First-principles data

Al₄CoNi₂Ru [R3̄m] (biaxial ε∥ = +1.6%, (0001) plane) was studied in DFT (PBE), where its strain normal to the (0001) plane equals -0.796 %.
Ba₃O₉Ru₂Zr [P6₃/mmc] (biaxial ε∥ = -3.6%, (0001) plane) was studied in DFT (PBEsol), where its strain normal to the (0001) plane equals 2.682 %.